Computed values

LDA run on BaTl2 (space group P63/mmc), +1.5% biaxial strain in the (0001) plane finished: calculated Eg = 0.00 eV
LDA run on GaInS2 (space group P-6m2), under 1 GPa finished: calculated Eg = 1.03 eV
HSE06 run on rutile germania (space group P4_2/mnm) finished: calculated Eg = 3.54 eV; vs measured: band gap 4.68 eV (rutile)
PBE+D3(BJ) run on WNbS4 (space group P-6m2), ε = +2% along [11-20], all other strain components zero finished: calculated Eg = 0.00 eV
PBE run on In3La (space group Pm-3m) finished: calculated Eg = 0.00 eV; vs measured: band gap 0 eV (AuCu3 type, a metal, no gap)
PBE0 run on hexagonal Na3P (space group P63/mmc), on the lattice of Na3As finished: calculated Eg = 1.55 eV
WC run on ReSn3S8 (space group P-6m2), lattice fixed to that of Mo3ReS8 finished: calculated Eg = 0.00 eV
PBEsol run on VGaC2 (space group P6_3mc) finished: calculated Eg = 0.34 eV